| compound | symmetry | functional | magnetic moment [μB per atom] |
|---|---|---|---|
| CsInSb4 (cesium indium antimonide) | C2 | r2SCAN+rVV10 | 0.00 |